Simulation summary

Q: What does r2SCAN+rVV10 give for silicon yttrium boron oxynitride glass (Si0.45Y0.35B0.2O1.255N0.314) (remark: a learned potential made the glass)?
A: The harmonic heat capacity (100 K) is 0.224 J/(g K), the harmonic heat capacity (150 K) is 0.341 J/(g K), the harmonic heat capacity (200 K) is 0.437 J/(g K), the harmonic heat capacity (250 K) is 0.515 J/(g K), the harmonic heat capacity (300 K) is 0.579 J/(g K) and the harmonic heat capacity (400 K) is 0.673 J/(g K).

Task: estimate the r2SCAN+rVV10 result for indium tin oxide glass (Sn/(In+Sn) = 0.22) (remark: a learned potential made the glass).
Answer: harmonic heat capacity (500 K) 0.418 J/(g K) and harmonic heat capacity (600 K) 0.430 J/(g K)

Q: What does r2SCAN+rVV10 give for amorphous Si54Al24Y22 oxynitride with 5% N (remark: a learned potential made the glass)?
A: The harmonic heat capacity (500 K) is 0.810 J/(g K) and the harmonic heat capacity (600 K) is 0.855 J/(g K).

Q: What does r2SCAN give for amorphous Zr41Be23Ti14Cu12Ni10 (remark: a learned potential made the glass)?
A: The harmonic heat capacity (500 K) is 0.400 J/(g K) and the harmonic heat capacity (600 K) is 0.405 J/(g K).

Q: What does r2SCAN+rVV10 give for amorphous Sn13Se87 (remark: a learned potential made the glass)?
A: The harmonic heat capacity (100 K) is 0.217 J/(g K), the harmonic heat capacity (150 K) is 0.252 J/(g K), the harmonic heat capacity (200 K) is 0.269 J/(g K), the harmonic heat capacity (250 K) is 0.278 J/(g K), the harmonic heat capacity (300 K) is 0.283 J/(g K) and the harmonic heat capacity (400 K) is 0.289 J/(g K).

Q: What does r2SCAN+rVV10 give for zirconium-oxygen glass (33.3 at.% Zr and 66.7 at.% O) (remark: a learned potential made the glass)?
A: The harmonic heat capacity (500 K) is 0.544 J/(g K) and the harmonic heat capacity (600 K) is 0.561 J/(g K).

Task: estimate the r2SCAN+rVV10 result for Si0.54Li0.3Al0.16O1.47 glass (remark: a learned potential made the glass).
Answer: harmonic heat capacity (100 K) 0.298 J/(g K), harmonic heat capacity (150 K) 0.480 J/(g K), harmonic heat capacity (200 K) 0.632 J/(g K), harmonic heat capacity (250 K) 0.756 J/(g K), harmonic heat capacity (300 K) 0.857 J/(g K) and harmonic heat capacity (400 K) 1.01 J/(g K)

Task: estimate the r2SCAN+rVV10 result for Ge0.4S0.34Se0.26 glass (remark: a learned potential made the glass).
Answer: harmonic heat capacity (500 K) 0.399 J/(g K) and harmonic heat capacity (600 K) 0.403 J/(g K)

Task: estimate the r2SCAN+rVV10 result for Al0.41B0.32Si0.2Zn0.07O1.56 glass (remark: a learned potential made the glass).
Answer: harmonic heat capacity (500 K) 1.01 J/(g K) and harmonic heat capacity (600 K) 1.07 J/(g K)

Task: estimate the r2SCAN+rVV10 result for amorphous Si oxynitride with 78% N (remark: a learned potential made the glass).
Answer: harmonic heat capacity (100 K) 0.169 J/(g K), harmonic heat capacity (150 K) 0.320 J/(g K), harmonic heat capacity (200 K) 0.460 J/(g K), harmonic heat capacity (250 K) 0.585 J/(g K), harmonic heat capacity (300 K) 0.690 J/(g K) and harmonic heat capacity (400 K) 0.850 J/(g K)

Q: What does r2SCAN+rVV10 give for a-TiO2-La2O3-Nb2O5 (molar ratio 64.9:21.6:13.5) (remark: a learned potential made the glass)?
A: The harmonic heat capacity (500 K) is 0.559 J/(g K) and the harmonic heat capacity (600 K) is 0.578 J/(g K).

Task: estimate the r2SCAN+rVV10 result for Si0.5La0.21B0.19P0.1O1.85 glass (remark: a learned potential made the glass).
Answer: harmonic heat capacity (500 K) 0.725 J/(g K) and harmonic heat capacity (600 K) 0.769 J/(g K)

Task: estimate the r2SCAN+rVV10 result for amorphous In65Hf24Zr11 oxide (remark: a learned potential made the glass).
Answer: harmonic heat capacity (100 K) 0.151 J/(g K), harmonic heat capacity (150 K) 0.220 J/(g K), harmonic heat capacity (200 K) 0.273 J/(g K), harmonic heat capacity (250 K) 0.311 J/(g K), harmonic heat capacity (300 K) 0.339 J/(g K) and harmonic heat capacity (400 K) 0.373 J/(g K)

Task: estimate the r2SCAN+rVV10 result for Al0.61Zr0.39O1.7 glass (remark: a learned potential made the glass).
Answer: harmonic heat capacity (100 K) 0.192 J/(g K), harmonic heat capacity (150 K) 0.323 J/(g K), harmonic heat capacity (200 K) 0.434 J/(g K), harmonic heat capacity (250 K) 0.521 J/(g K), harmonic heat capacity (300 K) 0.588 J/(g K) and harmonic heat capacity (400 K) 0.677 J/(g K)

Task: estimate the r2SCAN+rVV10 result for B0.54N0.46 glass (density 2.716 g/cm³) (remark: a learned potential made the glass).
Answer: harmonic heat capacity (100 K) 0.120 J/(g K), harmonic heat capacity (150 K) 0.285 J/(g K), harmonic heat capacity (200 K) 0.477 J/(g K), harmonic heat capacity (250 K) 0.670 J/(g K), harmonic heat capacity (300 K) 0.850 J/(g K) and harmonic heat capacity (400 K) 1.15 J/(g K)

Task: estimate the r2SCAN+rVV10 result for silicon aluminum oxynitride glass (Si0.95Al0.05O0.067N1.272) (remark: a learned potential made the glass).
Answer: harmonic heat capacity (100 K) 0.155 J/(g K), harmonic heat capacity (150 K) 0.305 J/(g K), harmonic heat capacity (200 K) 0.449 J/(g K), harmonic heat capacity (250 K) 0.576 J/(g K), harmonic heat capacity (300 K) 0.684 J/(g K) and harmonic heat capacity (400 K) 0.848 J/(g K)

Task: estimate the r2SCAN+rVV10 result for Si0.68B0.17La0.15O1.84 glass (remark: a learned potential made the glass).
Answer: harmonic heat capacity (100 K) 0.241 J/(g K), harmonic heat capacity (150 K) 0.358 J/(g K), harmonic heat capacity (200 K) 0.455 J/(g K), harmonic heat capacity (250 K) 0.537 J/(g K), harmonic heat capacity (300 K) 0.605 J/(g K) and harmonic heat capacity (400 K) 0.710 J/(g K)

Q: What does r2SCAN+rVV10 give for amorphous B78H22 at 1.967 g/cm³ (remark: a learned potential made the glass; the alloy has partly unmixed)?
A: The harmonic heat capacity (500 K) is 1.92 J/(g K) and the harmonic heat capacity (600 K) is 2.12 J/(g K).

Task: estimate the r2SCAN+rVV10 result for Hf0.74Ta0.18Ge0.08O2.09 glass (remark: a learned potential made the glass).
Answer: harmonic heat capacity (500 K) 0.335 J/(g K) and harmonic heat capacity (600 K) 0.346 J/(g K)

Task: estimate the r2SCAN+rVV10 result for BCH glass (atomic ratio B:C:H = 42:48:10, density 1.727 g/cm³) (remark: a learned potential made the glass).
Answer: harmonic heat capacity (100 K) 0.202 J/(g K), harmonic heat capacity (150 K) 0.403 J/(g K), harmonic heat capacity (200 K) 0.621 J/(g K), harmonic heat capacity (250 K) 0.836 J/(g K), harmonic heat capacity (300 K) 1.03 J/(g K) and harmonic heat capacity (400 K) 1.36 J/(g K)

Task: estimate the r2SCAN+rVV10 result for SiCNH glass (atomic ratio Si:C:N:H = 35:11:33:21, density 2.658 g/cm³) (remark: a learned potential made the glass).
Answer: harmonic heat capacity (100 K) 0.178 J/(g K), harmonic heat capacity (150 K) 0.345 J/(g K), harmonic heat capacity (200 K) 0.506 J/(g K), harmonic heat capacity (250 K) 0.652 J/(g K), harmonic heat capacity (300 K) 0.778 J/(g K) and harmonic heat capacity (400 K) 0.972 J/(g K)

Task: estimate the r2SCAN+rVV10 result for amorphous Ge21P9Se70 (remark: a learned potential made the glass).
Answer: harmonic heat capacity (100 K) 0.221 J/(g K), harmonic heat capacity (150 K) 0.269 J/(g K), harmonic heat capacity (200 K) 0.294 J/(g K), harmonic heat capacity (250 K) 0.309 J/(g K), harmonic heat capacity (300 K) 0.317 J/(g K) and harmonic heat capacity (400 K) 0.327 J/(g K)

Task: estimate the r2SCAN+rVV10 result for Al0.7Si0.22Ti0.08O1.65 glass (remark: a learned potential made the glass).
Answer: harmonic heat capacity (100 K) 0.231 J/(g K), harmonic heat capacity (150 K) 0.397 J/(g K), harmonic heat capacity (200 K) 0.543 J/(g K), harmonic heat capacity (250 K) 0.663 J/(g K), harmonic heat capacity (300 K) 0.760 J/(g K) and harmonic heat capacity (400 K) 0.897 J/(g K)

Task: estimate the r2SCAN+rVV10 result for Se0.7Ge0.25Ga0.05 glass (remark: a learned potential made the glass).
Answer: harmonic heat capacity (500 K) 0.317 J/(g K) and harmonic heat capacity (600 K) 0.319 J/(g K)